First-principles data

In₅P₃Sb₂(112̄0) (No. 160), 6.5-Å-thick slab
functional: PBE0
electron affinity χ: 3.96 eV